First-principles data

formula	symmetry	method	remark	E_mix (ref. CuO and MnO, both P42/mmc) [meV/atom]
orthorhombic Cu3MnO4	#69	rMS-RPBEl	doubtful: it includes the strain energy of another functional's geometry	-67.54